DFT results

* RhGe$_{3}$O$_{8}$ (Cmmm), double counting: following, kelvin: 600: PBEsol+DMFT at 600 K share of the density of states projected onto magnetic ions at the poorer edge of that gap 57 %
* Li$_{2}$FeO$_{3}$ (C2/m), double counting: following, kelvin: 600: PBEsol+DMFT at 600 K share of the density of states projected onto magnetic ions at the poorer edge of that gap 41 %